Computed values

Within PET-OMAD-S (machine-learned potential), Hf3NbN4 (hafnium niobium nitride) (C2/m, no. 12) is found to have a compression modulus of 259 GPa.

CdHg3Se2Te2 (Cmm2) was studied in LDA, where its compression modulus equals 51 GPa.

ordered YSc0.5AlIn0.5N3 (C2/m, no. 12) was studied in PET-OMat-S (machine-learned potential), where its compression modulus equals 131 GPa.

Sc3Hf2ZrFeTe2 (Amm2, no. 38) was studied in MACE-MPA-0 (machine-learned potential), where its compression modulus equals 80 GPa.

Within PET-OMat-S (machine-learned potential), ordered In0.5Ga0.5AlSeS2 (Pm, no. 6) is found to have a compression modulus of 25 GPa.

VNiSi (vanadium nickel silicide) (F-43m, no. 216) was studied in PET-OMat-S (machine-learned potential), where its compression modulus equals 158 GPa.

MnFe6 (C2/m) was studied in MACE-MPA-0 (machine-learned potential), where its compression modulus equals 71 GPa.

CdAl2SO3 (R-3m, no. 166) was studied in MACE-MPA-0 (machine-learned potential), where its compression modulus equals 141 GPa.

ordered Cd0.75Hg0.25S0.5Se0.5 (Cm, no. 8) was studied in PET-OMAD-S+D3(BJ) (machine-learned potential), where its compression modulus equals 59 GPa.

BiSbSTe2 (R3m, no. 160) was studied in PET-MAD-S 1.6+D3(BJ) (machine-learned potential), where its compression modulus equals 33 GPa.

Within MACE-MPA-0 (machine-learned potential), Mg2PbO4 (Fd-3m) is found to have a compression modulus of 125 GPa.

Within PET-MAD-S 1.6 (machine-learned potential), ordered Ba0.25Sr0.75Si2 (R32, no. 155) is found to have a compression modulus of 58 GPa.